Q: What does r²SCAN+rVV10 give for trigonal CdPb2Te3 in P-3m1?
A: The V/N is 31.9 Å³ per atom.

Q: What does PBEsol give for tetragonal Ir2TiHfY4Si4 in I-42m?
A: The V/N is 19.2 Å³ per atom.

Task: estimate the r2SCAN result for P substituting for Se (next to 3 Ca and 3 La) in Ca2LaSe3 in P-3m1 (1 in 12).
Answer: DOS near EF (about ±0.4 eV) 0.259 states/eV per atom

Task: estimate the r²SCAN+SOC result for the (001) surface plane of orthorhombic Al2IrSc in Cmcm (3.5 Å thick layer).
Answer: surface formation energy 1.84 J m-2

Q: What does r2SCAN give for N substituting for O (site 1 of 3) in Ca2Co3O8 in C2/m (1 in 16)?
A: The unit-cell edge length a is 10.87 Å, the unit-cell edge length b is 5.704 Å, the c-axis lattice parameter is 4.910 Å, the ⟨d⟩ from the doped site to its 3 NNs is 1.864 Å and the per-atom volume change ΔV/V0 is 0.237 %.

Q: What does optPBE-vdW give for tetragonal IrCoRh2Mn2Si2 in P-4m2?
A: The total magnetic moment per atom is 1.24 Bohr magnetons per atom.

Task: estimate the HSE06+D3 result for a sheet of GaCl in C2/m (2 layers).
Answer: electron affinity (EA) 3.61 eV

Task: estimate the HISS result for the (101) surface of HfTa4Nb5 in P4/mmm (12.9 Å film) (remark: doubtful: it includes the strain energy of another functional's geometry).
Answer: surface formation energy 2.43 J m-2

Task: estimate the LDA result for the (010) surface plane of monoclinic Mg3Se2Te in Cc (19.4 Å thick layer) (remark: doubtful: it includes the strain energy of another functional's geometry).
Answer: surface formation energy 0.49 J m-2

Task: estimate the rVV10 result for arsenic replacing selenium in monoclinic WNb3SeTe7 in Cm (1-in-4 replacement).
Answer: ⟨d⟩ from the doped site to its 3 NNs 2.613 Å

Task: estimate the MS-B86bl result for hexagonal W2Hf2C3Si in P63/mmc.
Answer: DOS near EF (about ±0.4 eV) 0.345 states/eV per atom

Task: estimate the r²SCAN+rVV10 result for a neutral germanium-on-tin antisite defect (3-fold site) in monoclinic SnGe3S2Se2 in Cm (supercell of 32 atoms).
Answer: average displacement of first-nearest-neighbor atoms away from the defect site -0.083 Å and maximum host-atom displacement 0.102 Å

Task: estimate the MACE-MPA-0 (machine-learned potential) result for trigonal Hf4CN3 in P-3m1.
Answer: B0 268 GPa

Q: What does HSE06 give for the (11-20) surface plane of trigonal Al3Cu2 in P-3m1 (8.2 Å thick layer) (remark: doubtful: it includes the strain energy of another functional's geometry)?
A: The surface formation energy is 0.98 J m-2.

Task: estimate the r2SCAN result for monoclinic Ga2SeTe2 in Cm.
Answer: unit-cell edge length a 13.65 Å, unit-cell edge length b 4.057 Å and c-axis lattice parameter 5.929 Å

Q: What does LDA give for the (110) surface plane of monoclinic PdAg2O2 in C2/m (11.3 Å thick layer) (remark: doubtful: it includes the strain energy of another functional's geometry)?
A: The surface formation energy is 1.68 J m-2.

Task: estimate the PBEsol result for rhombohedral Al6Rh6Si2Ge in R-3.
Answer: V/N 14.9 Å³ per atom

Q: What does LDA give for a sheet of TaMoS2Te2 in Pm (2 layers) (remark: doubtful)?
A: The vacuum work function is 5.26 eV.

Task: estimate the r2SCAN result for trigonal ZnPd2Y3 in P-3m1.
Answer: DOS near EF (about ±0.4 eV) 0.622 states/eV per atom

Q: What does SevenNet-0 (machine-learned potential) give for HfTa in Pm-3m?
A: The V/N is 20.1 Å³ per atom.

Q: What does r2SCAN give for the (110) surface plane of cubic IrMnTaTi in F-43m (8.7 Å thick layer) (remark: doubtful)?
A: The DOS near EF (about ±0.2 eV) is 0.622 states/eV per atom, the spin polarisation of the electronic states near the Fermi level is -30.12 % and the max. atomic spin moment ms is 2.402 μB.

Q: What does r2SCAN give for the (100) surface of CdHg2SeTe2 in Imm2 (9.0 Å film)?
A: The electron affinity (EA) is 4.42 eV.

Task: estimate the r²SCAN+D3(BJ) result for a two-dimensional structure of trigonal Ga2Mg2S2Se3 in P-3m1 (2 monolayers).
Answer: electron affinity (EA) 3.84 eV

Q: What does PBEsol give for orthorhombic Sr2Ba2O3 in Cmm2 (remark: doubtful: the gap is so narrow that the bands may be inverted)?
A: The hole conductivity effective mass (directional harmonic mean) is 0.791 m_0.

Q: What does sX-LDA give for the (010) surface plane of monoclinic SrH2PbO2Br2 in Cm (10.1 Å thick layer)?
A: The electron affinity (EA) is 2.36 eV.

Task: estimate the PBEsol result for a thin film exposing the (110) face of Pd3PtW2 (slab thickness of about 9 Å, indexed in the ordered cell, Pd atoms nearest the surface replaced with Cu).
Answer: vacuum work function 5.01 eV

Task: estimate the r²SCAN+rVV10 result for a sheet of Ag2MoBr6 in R-3 (1 layer).
Answer: calculated band-gap energy 0.00 eV

Q: What does r2SCAN give for Ag substituting for Pd (site 4 of 7) in Pt5Pd7 in Cm (1 in 21)?
A: The DOS near EF (about ±0.4 eV) is 1.515 states/eV per atom.

Q: What does PBEsol give for orthorhombic Ag4CoFeSc6 in Amm2?
A: The DOS near EF (about ±0.4 eV) is 0.774 states/eV per atom and the ΔH_mix relative to Sc3CoAg2 (Cmmm) and Sc3FeAg2 (Cmmm) is 0.188 meV/atom.

Q: What does r2SCAN give for rhombohedral Mn2GaLiO6 in R3?
A: The max. atomic spin moment ms is 2.670 μB.

Task: estimate the rVV10 result for a thin film exposing the (111) face of In2Pd (thickness ≈ 7 Å).
Answer: vacuum work function 4.32 eV

Task: estimate the DD-r²SCANH result for a neutral vacancy on the sulfur sublattice (site 1 of 5) in trigonal Sn3ZrS5Se3 in P3m1 (supercell of 36 atoms).
Answer: calculated largest gap near EF 1.376 eV and calculated E_gap (HOMO-LUMO) 1.376 eV